Simulation summary

1. Mg3Sc2O6 (space group R3m): r²SCAN effective mass of electrons 0.78 m_0